Computed values

crystal, case, theory, remark, result
product complex of the gas-phase silylation Rh(EtCp)(CO)2 + SiH4 → Rh(SiH3)(CO)2 + EtCpH, singlet; EtCpH: 1-ethylcyclopentadiene, PW6B95-D3(BJ)//ωB97X-D3(BJ), not checked against measurements, enthalpy at 298 K relative to the separated reactants 28.6 kJ/mol
silicon substituted for scandium at the coincidence interface of Al₃Sc(111) and oxygen-terminated alpha-quartz SiO₂(0001), "solute on the most open Sc site, one per 0.87 nm², 3:4 cell match, 30° rotation, SiO₂ strain 1.7% and 1.7%", r²SCAN, "not checked against measurements; an idealized interface, with no sites tried inside the SiO2; the partner has distorted; a lower structure may exist; the solute relaxes over 1 Å off that site", segregation energy from a substitutional site in bulk Al3Sc (negative if bound) -1.66 eV
SiO₂/Si₃N₄, N atom (bonded to 1 H at 1.03 Å and 3 Si at 1.81 to 2.06 Å; 4.8 Å from the defect's centre; 3.2 Å into the amorphous Si3N4 from the interface) at an N vacancy (charge +1; 5.8 Å into the amorphous Si3N4 from the interface) in a stack, HSE06 ΔSCF, atoms' shifts narrowly missed their lab check; one small model of the interface; atoms move off their sites, core-level N 1s binding-energy shift (relative to the mean line inside the amorphous Si3N4 without the defect) 2.54 eV
amorphous In-Ga-Zn oxide (In:Ga:Zn = 4:2:3), "O atom (bonded to 1 In and 3 Ga at 1.91 to 2.25 Å), defect-free, quenched sample 6", LAK on r²SCAN geometries, such values missed their lab check; a learned potential made the glass, quadrupole coupling C_Q of ¹⁷O 2.48 MHz
an isolated pair of neutral F and Au atoms, "lowest electronic state found, head-on collision, by centre-of-mass energy", scalar-relativistic CCSD(T), not checked against measurements, distance of closest approach (at 1000 eV) 0.511 Å; distance of closest approach (at 3000 eV) 0.3476 Å
amorphous InGaZnO4 of low density (5.53 g/cm³), "H atom (neighbours Ga at 1.55 Å (which has 3 O); nearest O at 2.60 and 2.66 Å) at an O vacancy holding one H (charge -1; as H on metal; the missing O was bonded to 1 Ga and 2 Zn; nearest metals Ga at 1.6 Å, Zn at 2.4 Å, Zn at 2.8 Å, Zn at 3.3 Å and Ga at 3.3 Å)", HSE06 on r²SCAN geometries, "such values missed their lab check, which had only other elements; a learned potential made the glass; metals trap two of the electrons, and in HSE06 such forms are almost never as stable as charge +1", quadrupole coupling C_Q of ²H 0.078 MHz; field-gradient asymmetry η 0.09
Ru(Me-amd)(CO) adsorbed on Ru(10-15), "Me-amd: N,N'-dimethylacetamidinate", optB88-vdW//rev-vdW-DF2, the same calculation in rev-vdW-DF2 missed its lab check, "formation energy (against Ru(s), CH4(g), NH3(g), H2O(g) and H2(g)) 3.06 eV"
gas-phase reaction ZnI2 + H2S → ZnI(SH) + HI, -, transition-state theory on ωB97M(2)//PBE0-D3(BJ), not checked against measurements; the barrier from the reactants' complex may be much higher, log10 of the rate per molecule in s⁻¹ under 100 Pa of the co-reactant (200 °C) -3.2; log10 of the rate per molecule in s⁻¹ under 100 Pa of the co-reactant (300 °C) -1.9; log10 of the rate per molecule in s⁻¹ under 100 Pa of the co-reactant (400 °C) -1.0